Computed values

amorphous InGaZnO4 generated with a cooling rate of 270 K/ps, O atom (bonded to 2 In and 1 Ga; 3.37 Å from the defect) at interstitial H (charge -1; as H on metal; nearest metals Zn at 1.6 Å, In at 1.8 Å, Zn at 3.0 Å, Ga at 3.2 Å and In at 3.3 Å)
functional: LAK on r2SCAN geometries
remark: such values missed their lab check; a learned potential made the glass; usually not the lowest form at this charge; includes a lasting rearrangement of the glass
¹⁷O quadrupolar coupling constant C_Q: 5.44 MHz